Computed values

We ran HSE06 on the Hf2PdCu (110) surface (P4/mmm) (4.6-Å-thick slab) and found that its density of electronic states g(E) within roughly 0.2 eV on either side of the Fermi level is 1.070 states/eV per atom.